Computed values

With r²SCAN+rVV10, we obtain for thallic chloride (TlCl3) in C2/m, no. 12 a magnetization M of 0.00 μB/atom. Calculations on PdGe7V8O32 in Fmm2, no. 42 with r²SCAN+U yield a magnetization M of 0.00 μB/atom. With DFT (r2SCAN), we obtain for CoZn2Ga in Cmmm, no. 65 a magnetization M of 0.15 μB/atom. Calculations on HfWC2 in R-3m with DFT (r2SCAN) yield a magnetization M of 0.00 μB/atom. Calculations on La2MgSnO6 in R-3, no. 148 with DFT (r2SCAN) yield a magnetization M of 0.00 μB/atom. Calculations on CrCo31Si15B in Pm, no. 6 with DFT (r2SCAN) (remark: the magnetic order is undecided) yield a magnetization M of 0.57 μB/atom. Calculations on rock-salt ScBi in Fm-3m with r²SCAN+rVV10 yield a magnetization M of 0.00 μB/atom. Calculations on IrBiSb in P2_1/c, no. 14 with DFT (r2SCAN) yield a magnetization M of 0.00 μB/atom. Calculations on BaZnSe2 in Pnma, no. 62 with DFT (r2SCAN) yield a magnetization M of 0.00 μB/atom. With DFT (r2SCAN), we obtain for YCo2Ga in Fm-3m, no. 225 a magnetization M of 0.00 μB/atom. With DFT (r2SCAN), we obtain for Sc27GeN25 in P4mm, no. 99 a magnetization M of 0.00 μB/atom. With hybrid DFT (HSE06), we obtain for PdHf3V8O24 in P-1, no. 2 a magnetization M of 0.00 μB/atom.